First-principles data

When the reaction [C6H4N3]* + HfCl4 → Cl* + [C6H4N3]HfCl3 at a full inhibitor layer of benzotriazole (bound by benzotriazole + OH* → C6H4N3* + H2O; 2.1 per nm²) on amorphous SiO2 with 4.1 OH per nm² (1.45 nm² cell, gas at 10 Pa) is calculated with transition-state theory on ωB97M-V//r²SCAN+rVV10 (remark: not checked against measurements; an unconfirmed saddle; one patch of a glass that a learned potential made; the slab has a lower form; with estimated vibrations), the log10 of net reaction events per site per second at 150 °C, disregarding competing reactions is -4.5, the log10 of net reaction events per site per second at 250 °C, disregarding competing reactions is -2.5 and the log10 of net reaction events per site per second at 350 °C, disregarding competing reactions is -2.1.
We ran transition-state theory on rev-vdW-DF2//r²SCAN+rVV10 on the reaction Mo(CO)6 → Mo(CO)5* + CO* at a full inhibitor layer of (dimethylamino)trimethylsilane (bound by SiMe3(NMe2) → SiC5H14N* + ½ H2; 2.0 per nm²), less one molecule per cell, on pristine Mo(110) (1.54 nm² slab cell, gas phase at 10 Pa) (remark: not checked against measurements; from a constrained structure, not a true saddle; the product can fall back, so it assumes a further step that takes 1 s; with estimated vibrations) and found that its log10 of net reaction events per site per second at 150 °C, disregarding competing reactions is 3.4, its log10 of net reaction events per site per second at 250 °C, disregarding competing reactions is 3.0 and its log10 of net reaction events per site per second at 350 °C, disregarding competing reactions is 2.8.
When the reaction O-H* + HfCp(NMe2)3 → O-Hf(C5H5)(NMe2)2* + HNMe2 (HfCp(NMe2)3 = (cyclopentadienyl)tris(dimethylamido)hafnium) at a full inhibitor layer of butanoic acid (bound by nPrCOOH + OH* → C4H7O2* + H2O; 5.0 per nm²), less one molecule per cell, on amorphous HfO2 with 6.7 OH per nm² (1.19 nm² cell, gas at 10 Pa) is calculated with transition-state theory on rev-vdW-DF2//r²SCAN+rVV10 (remark: not checked against measurements; a surface atom is drawn up, over an unknown barrier; an unconfirmed saddle; one patch of a glass that a learned potential made; with estimated vibrations), the log10 of net reaction events per site per second at 150 °C, disregarding competing reactions is -18.4, the log10 of net reaction events per site per second at 250 °C, disregarding competing reactions is -15.8 and the log10 of net reaction events per site per second at 350 °C, disregarding competing reactions is -14.0.
We ran transition-state theory on optB88-vdW//r²SCAN+rVV10 on the reaction Hf(NO3)4 → HfN4O12* (with its ring open) at a full inhibitor layer of acetylacetone (enol) (bound by Hacac → C5H7O2* + ½ H2; 2.7 per nm²), less one molecule per cell, on bare W(110) (1.48 nm² cell, gas at 10 Pa) (remark: not checked against measurements; an upper limit; its electronic state is in doubt; other bonds change too; with estimated vibrations) and found that its log10 of net reaction events per site per second at 150 °C, disregarding competing reactions is 4.1, its log10 of net reaction events per site per second at 250 °C, disregarding competing reactions is 4.0 and its log10 of net reaction events per site per second at 350 °C, disregarding competing reactions is 4.0.
We ran transition-state theory on r²SCAN+rVV10 on the reaction [C2H3O2]* + Ru(C6H6)(chd) → [C2H3O2]Ru(C6H6)* + chd (Ru(C6H6)(chd) = (benzene)(1,3-cyclohexadiene)ruthenium) at a full inhibitor layer of acetic acid (bound by AcOH + NH2* → C2H3O2* + NH3; 4.3 per nm²), less one molecule per cell, on amorphous Si$_3$N$_4$ surface with 4.3 NH$_2$ nm⁻² and 4.3 NH nm⁻² (1.16 nm² slab cell, gas phase at 10 Pa) (remark: not checked against measurements; from a constrained structure, not a true saddle; its edge-sharing tetrahedra may be unusually reactive; one patch of a glass that a learned potential made; the slab has a lower form; the true top may be higher; with estimated vibrations) and found that its log10 of net reaction events per site per second at 150 °C, disregarding competing reactions is -26.7, its log10 of net reaction events per site per second at 250 °C, disregarding competing reactions is -21.7 and its log10 of net reaction events per site per second at 350 °C, disregarding competing reactions is -18.3.
We ran transition-state theory on optB88-vdW//r²SCAN+rVV10 on the reaction Hf(NMe2)4 → C8H23HfN4* + H* (by C-H scission; Hf(NMe2)4 = tetrakis(dimethylamido)hafnium) at a full inhibitor layer of C6H6 (bound by C6H6 → C6H6*; 2.5 per nm²) on pristine Ru(0001) (1.57 nm² slab cell, gas phase at 10 Pa) (remark: not checked against measurements; assumes that the H is carried off; includes a rearrangement of the surface; the inhibitors move aside, over an unknown barrier; with estimated vibrations) and found that its log10 of net reaction events per site per second at 150 °C, disregarding competing reactions is -12.2, its log10 of net reaction events per site per second at 250 °C, disregarding competing reactions is -11.1 and its log10 of net reaction events per site per second at 350 °C, disregarding competing reactions is -10.4.
When the reaction Mo(MeCp)(CO)2(NO) → O* + C8H7MoNO2* (Mo(MeCp)(CO)2(NO) = dicarbonyl(methylcyclopentadienyl)(nitrosyl)molybdenum) at a full inhibitor layer of bis(dimethylamino)dimethylsilane (bound by SiMe2(NMe2)2 → SiC4H12N* + C2H6N*; 1.1 per nm²) on clean (100)-oriented TiN surface (1.78 nm² slab cell, gas phase at 10 Pa) is calculated with transition-state theory on rev-vdW-DF2//r²SCAN+rVV10 (remark: not checked against measurements; from a constrained structure, not a true saddle; its electronic state is in doubt; the rate leaves out the wait in a deeper state, so may be far too fast; the top may be a constrained point on the way into the layer; with estimated vibrations), the log10 of net reaction events per site per second at 150 °C, disregarding competing reactions is -3.1, the log10 of net reaction events per site per second at 250 °C, disregarding competing reactions is -3.1 and the log10 of net reaction events per site per second at 350 °C, disregarding competing reactions is -3.0.
When the reaction MoF6 → MoF5* + F* at a full inhibitor layer of (dimethylamino)trimethylsilane (bound by SiMe3(NMe2) + H* → SiC3H9* + C2H7N; 2.7 per nm²) on OH-terminated amorphous Al$_2$O$_3$ (7.2 OH nm⁻²) (1.11 nm² slab cell, gas phase at 10 Pa) is calculated with transition-state theory on HSE06-D3(BJ)//r²SCAN+rVV10 (remark: not checked against measurements; one patch of a glass that a learned potential made; the slab has a lower form; with estimated vibrations), the log10 of net reaction events per site per second at 250 °C, disregarding competing reactions is -20.9, the log10 of net reaction events per site per second at 400 °C, disregarding competing reactions is -16.5 and the log10 of net reaction events per site per second at 550 °C, disregarding competing reactions is -13.9.
We ran transition-state theory on r²SCAN+rVV10 on the reaction O-H* + Ru(tmm)(CO)3 → O-Ru(CO)3(tmm·H)* (Ru(tmm)(CO)3 = tricarbonyl(trimethylenemethane)ruthenium) at a full inhibitor layer of aniline (bound by aniline + OH* → C6H6N* + H2O; 2.7 per nm²) on amorphous TiO2 with 4.1 OH per nm² (1.46 nm² cell, gas at 10 Pa) (remark: not checked against measurements; an unconfirmed saddle; one patch of a glass that a learned potential made; other bonds change too; with estimated vibrations) and found that its log10 of net reaction events per site per second at 150 °C, disregarding competing reactions is -9.2, its log10 of net reaction events per site per second at 250 °C, disregarding competing reactions is -7.7 and its log10 of net reaction events per site per second at 350 °C, disregarding competing reactions is -6.7.
When the reaction Ta(NMe2)5 → C10H29N5Ta* + H* (by C-H scission; Ta(NMe2)5 = pentakis(dimethylamido)tantalum) at a full inhibitor layer of acetylacetone (enol) (bound by Hacac → C5H7O2* + ½ H2; 2.7 per nm²), less one molecule per cell, on bare Cu(111) (1.48 nm² cell, gas at 10 Pa) is calculated with transition-state theory on optB88-vdW//r²SCAN+rVV10 (remark: not checked against measurements; a product has no bond to the surface, and might desorb; an unconfirmed saddle; assumes that the H is carried off; the inhibitors move aside, over an unknown barrier; with estimated vibrations), the log10 of net reaction events per site per second at 150 °C, disregarding competing reactions is 4.1, the log10 of net reaction events per site per second at 250 °C, disregarding competing reactions is 3.9 and the log10 of net reaction events per site per second at 350 °C, disregarding competing reactions is 3.4.
We ran transition-state theory on ωB97M-V//r²SCAN+rVV10 on the reaction C4H12NOSi* + H2O → C4H13NOSi + OH* at a full inhibitor layer of bis(dimethylamino)dimethylsilane (bound by SiMe2(NMe2)2 + H* → SiC4H12N* + C2H7N; 2.3 per nm²) on hydroxylated m-ZrO$_2$($\bar{1}$11) with 4.5 bridging OH/nm² (1.33 nm² slab cell, gas phase at 10 Pa) (remark: r2SCAN+rVV10 missed its lab check on layers' densities and losses; a higher saddle may lie on the way) and found that its log10 of net reaction events per site per second at 150 °C, disregarding competing reactions is -7.5, its log10 of net reaction events per site per second at 250 °C, disregarding competing reactions is -5.4, its log10 of net reaction events per site per second at 350 °C, disregarding competing reactions is -4.4 and its log10 of net reaction events per site per second at 450 °C, disregarding competing reactions is -3.7.